First-principles data

IrH(CO)4* dissociation to Ir(CO)4* + H* on CO/Ir(111) with 5.8 CO species/nm², slab area 1.03 × 10⁻¹⁴ cm² per cell / optB88-vdW//rev-vdW-DF2 (remark: the same calculation in rev-vdW-DF2 missed its lab check on clean surfaces' barriers; the layer rearranges into a higher form than its reference, and a lower one may exist; an adsorbed state may be short-lived; it may split as it lands; only an estimate, as no saddle converged) / activation barrier from the adsorbed reactant: 0.19 eV
α-cristobalite SiO2(101) with 4.9 single silanols per nm², after adding 2.5 HCl per nm², one impact of a neutral 25 eV Ar atom, incident along the normal, aimed at a point 0.1 Å from the highest Si atom, on a line that passes 1.16 Å from H 0.5 Å above the top and 0.81 Å from O 0.1 Å below the top, slab at 0 K, depths below the host's highest atom, negative above it / r2SCAN molecular dynamics (remark: one trajectory, not a mean) / distance from the projectile to its nearest atom (at 34.6 fs): 2.13 Å / distance from the projectile to its nearest atom (at 44.6 fs): 1.97 Å / distance from the projectile to its nearest atom (at 97.8 fs): 3.10 Å / distance from the projectile to its nearest atom (at 158 fs): 3.11 Å / distance from the projectile to its nearest atom (at 242.2 fs): 2.79 Å / distance from the projectile to its nearest atom (at 305.1 fs): 3.65 Å
4H-carborundum, fluorine–vacancy defect pair (FC–VC), h and k C sites, moment 0 μB for q = +1 and 1 μB for q = 0, metastable structure for q = 0 / HISS (remark: it has rearranged away from the named sites; such values missed their lab check) / vertical emission energy if radiative (electron capture at charge +1): 0.48 eV / vertical photoionization energy (electron release from charge 0): 1.54 eV / vertical emission energy if radiative (hole capture at charge 0): 2.14 eV / vertical photoionization energy (hole release from charge +1): 3.20 eV
O-precovered Ru(0001) (0.25 ML, hcp sites, 2×2), surface Ru atom (bonded to O and 9 Ru, and to 2 C and Co of the adsorbate; 1.0 Å below the adsorbate-free surface's top heavy atom; one of 3 alike) beside intact adsorbed Co(CO)3(NO), surface coverage 0.99 nm⁻² / PBEsol ΔSCF on r2SCAN+rVV10 geometries (remark: its lab check passed, but had no case like this) / core-level Ru 3d5/2 binding energy (from the Fermi level, calibrated to one measured line): 280.21 eV / core-level Ru 3d5/2 binding-energy shift (relative to the substrate's own line): 0.22 eV
hydroxylated hexagonal La2O3(0001) (10.0 OH/nm²), surface O atom (bonded to H and 2 La, and to In of the adsorbate; donating an H bond to O; 0.2 Å above the adsorbate-free surface's top heavy atom) beside the adsorbed product of the step O-H* + InMe3 → O-InMe2* + CH4, surface coverage 0.83 nm⁻² / PBEsol ΔSCF on r2SCAN+rVV10 geometries (remark: its lab check passed, but had no case like this; one of several forms of this termination; the surface is metastable, as it has a lower form; the product may have lower forms; a little less sure, as it converged slowly) / core-level O 1s binding energy (from the vacuum level of the adsorbate-free surface, calibrated to one measured line): 534.44 eV
amorphous InGaZnO4 quenched at 270 K/ps, O atom (neighbours Zn at 1.92 Å (which has 4 O), Zn at 2.08 Å (4 O), In at 2.16 Å (5 O), In at 2.28 Å (5 O); 3.24 Å from the defect) at an O vacancy (charge +2; the missing O was bonded to 1 In, 1 Ga and 1 Zn; nearest metals In at 2.6 Å, Zn at 2.7 Å, Zn at 2.8 Å, Ga at 2.9 Å and In at 3.1 Å), 1 eV smearing, energy calibration from the experimental ZnO peak position / r2SCAN with a full core hole (remark: not checked against measurements; a learned potential made the glass; includes a lasting rearrangement of the glass) / peak cross-section of the O K-edge absorption (1st of 3 peaks): 1.00 Mb / peak cross-section of the O K-edge absorption (2nd of 3 peaks): 0.84 Mb / peak cross-section of the O K-edge absorption (3rd of 3 peaks): 0.38 Mb
β-Si3N4(0001) with 6.0 F and 6.0 NH per nm², F atom (bonded to Hf; one of 4 alike) of intact adsorbed HfF4, coverage 0.67 per nm² / HSE06 ΔSCF on r2SCAN+rVV10 geometries (remark: not checked against measurements) / core-level F 1s binding-energy shift (relative to F bonded to Hf in gaseous HfF4): -1.61 eV
decomposition of surface-bound CH3CH2O to surface-bound CH3CHO and hydrogen adatom on Pt(111) / RPBE//rev-vdW-DF2 (remark: not checked against measurements) / reaction energy (each species adsorbed separately): -0.28 eV
OsAl (Pm-3m), Sb migration by the vacancy mechanism, on Os's site, paired with a vacancy of Os, rich limits set by the pure elements or spontaneous vacancies, ignoring other compounds / optB86b-vdW on r2SCAN geometries (remark: the same calculation in r2SCAN missed its lab check; an upper bound; diffusion in real samples may be far faster) / activation energy of diffusion with equilibrium vacancies (Os-rich): 4.11 eV / activation energy of diffusion with equilibrium vacancies (Al-rich): 3.38 eV
hafnon (hafnium(IV) silicate), titanium–vacancy defect pair (TiHf–VHf), charge -2, atom: Ti with 7 O at 1.83 to 2.16 Å, part of the defect / HSE06 ΔSCF on r2SCAN geometries (remark: such values missed their lab check, which had only other elements) / core-level Ti 2p binding-energy shift (relative to Ti on Hf's site at charge 0): -0.88 eV
gas-phase dissociative ionization e⁻ + InMe2(NMe2) → InMe2 + NMe2⁺ (rearranged) + 2 e⁻ / ωB97M-V//ωB97X-D3(BJ) (remark: not checked against measurements) / thermochemical threshold energy at 0 K: 8.45 eV
diffusion of the pair of substitutional Ti and a vacancy on Al sites along the coincidence interface of Al3Sc(111) with Ti-terminated TiN(111), matched at 1:4 surface cells, rotated by 0°, TiN strained by -3.4% and -3.4% / RPBE (remark: the same calculation in r2SCAN missed its lab check; an idealized interface; not relaxed in its magnetic state) / migration barrier (along [10-1]): 1.12 eV / migration barrier (along [-12-1]): 1.12 eV / migration barrier in the easiest direction minus the bulk's: 0.11 eV / migration barrier in the easiest direction minus the bulk's, plus the segregation energy: 0.31 eV
monoclinic HfO2 (P21/c), Sn on Hf's site next to interstitial Cu, charge -1 / r²SCAN (remark: such values missed their lab check) / initial-state O 1s binding-energy shift from the perfect crystal (one atom 2.1 Å from the defect's centre, the 3rd highest in value of 3 sorts there): -0.54 eV / initial-state O 1s binding-energy shift from the perfect crystal (one atom 2.1 Å from the defect's centre, the 2nd highest in value of 3 sorts there): -0.42 eV / initial-state O 1s binding-energy shift from the perfect crystal (one atom 2.1 Å from the defect's centre, the highest in value of 3 sorts there): -0.36 eV / initial-state O 1s binding-energy shift from the perfect crystal (one atom 2.5 Å from the defect's centre): -0.79 eV / initial-state O 1s binding-energy shift from the perfect crystal (one atom 2.9 Å from the defect's centre, the lower in value of 2 sorts there): 0.40 eV / initial-state O 1s binding-energy shift from the perfect crystal (one atom 2.9 Å from the defect's centre, the higher in value of 2 sorts there): 0.50 eV
amorphous ZrO2 on amorphous Al2O3, O atom (bonded to 1 Al at 1.86 Å and 2 Zr at 2.09 to 2.14 Å; 0.3 Å from the defect's centre; 0.1 Å into the amorphous ZrO2 from the interface) at an O vacancy (charge +2; 0.1 Å into the amorphous Al2O3 from the interface) in a stack / HSE (remark: one small model of the interface; includes a wider rearrangement of the stack; atoms move off their sites; the defect has rebonded away from its first site) / intrinsic-atomic-orbital (IAO) charge of O (ground state): -0.84 e
HCOOH* dissociation to HCOO* + H* on PF3/Mo(110) with 3.6 PF3 species/nm², slab area 1.12 × 10⁻¹⁴ cm² per cell / rev-vdW-DF2 (remark: not checked against measurements) / reaction energy (each species adsorbed separately): -1.10 eV
ordered Hf0.5Zr0.5O2 (Pc), gold dopant on a hafnium site (AuHf), net spin moment: 0 μB for charge -1, 1 μB for charge -2 / HISS (remark: this method missed its lab check) / transition level above valence band (-1/-2): 3.50 eV / transition level below conduction band (-1/-2): 2.99 eV
decomposition of surface-bound Al(CH3)3Cl to surface-bound Al(CH3)3 and chlorine adatom on W(110) / harmonic transition-state theory on RPBE//rev-vdW-DF2 (remark: a bond is so stretched that an adsorbate may be little more than its pieces; only an estimate, as no saddle converged; further bonds break past the saddle) / log10 of the forward rate constant in s⁻¹ (200 °C): 9.9 / log10 of the forward rate constant in s⁻¹ (300 °C): 10.4 / log10 of the forward rate constant in s⁻¹ (400 °C): 10.7
unmodified rhodium (111), ordered monolayer of the alkyne C12H5F17 (R-C≡CH → RCC* + ½ H2, R = 1H,1H,2H,2H-perfluorodecyl), 2.3 molecules per square nanometre, with 1 in the computational cell / BEEF-vdW on rev-vdW-DF2 geometries (remark: this kind of calculation missed its lab check; such changes were mostly too negative) / change in work function on coating: 0.10 eV
clean monoclinic ZrO2(-111) slab, surface Zr atom (bonded to 6 O, and to Cl of the adsorbate; 0.9 Å below the adsorbate-free surface's top heavy atom; one of 2 alike) beside intact adsorbed SiCl4, surface coverage 0.75 nm⁻² / r2SCAN on r2SCAN+rVV10 geometries (remark: at best metastable, as a reacted form is lower) / Bader charge of Zr (ground state): 2.65 e / Bader charge of Zr (with the core hole, counting its charge): 2.68 e
orthorhombic Hf0.5Zr0.5O2(100) slab supported on non-crystalline SiO2, O atom (bonded to 1 Zr at 1.93 Å and 1 Hf at 1.94 Å with an angle of 126°; 2.5 Å from the defect's centre; 0.5 Å into the orthorhombic Hf0.5Zr0.5O2 from the interface) at an O vacancy (charge 0; 3.0 Å into the orthorhombic Hf0.5Zr0.5O2 from the interface) in a stack / r2SCAN ΔSCF on HSE06 geometries (remark: atoms' shifts narrowly missed their lab check; one small model of the interface; the alloy is an ordered stand-in) / core-level O 1s binding-energy shift (relative to the mean line inside the orthorhombic Hf0.5Zr0.5O2 without the defect): -0.60 eV
Ge(111), with one H on each top Ge atom, etch step (*Ge)3GeH + Cl2(g) → (*Ge)2GeHCl + *GeCl (Cl2 breaking the Ge-Ge back bond), 1.25 nm² cell / r2SCAN+rVV10 (remark: its k-points omit Γ, so the gap may be too wide) / highest occupied level of the slab (before the step, relative to vacuum): -4.69 eV / lowest unoccupied level of the slab (before the step, relative to vacuum): -3.21 eV
the gas-phase protolysis Rh(CH2CHCHCH2)Cp + HBr → Rh(CH2CHCHCH2)Br + CpH / ωB97M-V//ωB97X-D3(BJ) / Eckart tunneling factor at the highest transition state (100 °C): 1 / Eckart tunneling factor at the highest transition state (200 °C): 1 / Eckart tunneling factor at the highest transition state (300 °C): 1 / Eckart tunneling factor at the highest transition state (400 °C): 1
MgO (magnesium monoxide), lead dopant on a magnesium site (PbMg), charge +1, spin 1/2, about Oh symmetry, nucleus: Mg with 6 O at 2.06 to 2.16 Å, 3.06 Å from the atom with the most spin, mean of 12 alike / DD-PBE0 on HSE06 geometries / quadrupole coupling eQVzz/h of ²⁵Mg: 2.38 MHz / net spin on the atom (in its Voronoi cell): -0.002 electrons
clean NiAl(110) slab, surface Al atom (bonded to 6 Ni and 4 Al, and to Cl and W of the adsorbate; 0.1 Å above the adsorbate-free surface's top heavy atom) beside intact adsorbed WCl6, surface coverage 1.08 nm⁻² / r2SCAN on r2SCAN+rVV10 geometries (remark: partly dissociated, with a bond stretched by over 18%; may be in another magnetic state; at best metastable, as a reacted form is lower) / Bader charge of Al (ground state): 1.79 e / Bader charge of Al (with the core hole, counting its charge): 0.31 e